[DFT-PBEsol] AgAl4 (space group I4/m), tin dopant on an aluminum site (site 1 of 2), 1 in 32: unit cell dimension a = 6.407 Å, c = 4.052 Å, doped-site bond distance d_avg, averaged over the 12 nearest neighbours = 2.956 Å, lattice volume change on a per-atom basis = 1.551 %
[DFT-r2SCAN] gallium phosphide, bismuth dopant on a phosphorus site, 1 in 16: unit cell dimension a = 5.503 Å, doped-site bond distance d_avg, averaged over the 4 nearest neighbours = 2.618 Å, lattice volume change on a per-atom basis = 2.881 %
[DFT-PBEsol] In3NPAs (space group Cm): unit cell dimension a = 13.18 Å, unit cell dimension b = 3.995 Å, c = 11.17 Å
[DFT-r2SCAN] B1 scandium monoselenide, sodium dopant on a scandium site, 1 in 16: unit cell dimension a = 5.477 Å, doped-site bond distance d_avg, averaged over the 6 nearest neighbours = 2.777 Å, lattice volume change on a per-atom basis = 0.886 %
[DFT-r2SCAN] TiNbCo6 (space group Fm-3m), vanadium dopant on a titanium site, 1 in 4: unit cell dimension a = 7.130 Å, doped-site bond distance d_avg, averaged over the 12 nearest neighbours = 2.486 Å, lattice volume change on a per-atom basis = -0.617 %
[DFT-r2SCAN] YRhPtSi2 (space group Cmme), zirconium dopant on an yttrium site, 1 in 6: unit cell dimension a = 5.786 Å, unit cell dimension b = 5.791 Å, c = 9.890 Å, doped-site bond distance d_avg, averaged over the 16 nearest neighbours = 3.155 Å, lattice volume change on a per-atom basis = -0.953 %
[DFT-r2SCAN] Sr14CaMg (space group P4/mmm): unit cell dimension a = 8.536 Å, c = 11.67 Å
[DFT-r2SCAN] HfRhGe (space group P31m), gallium dopant on a germanium site (next to 3 Hf and 6 Rh), 1 in 9: unit cell dimension a = 6.586 Å, c = 3.904 Å, doped-site bond distance d_avg, averaged over the 9 nearest neighbours = 2.634 Å, lattice volume change on a per-atom basis = -0.014 %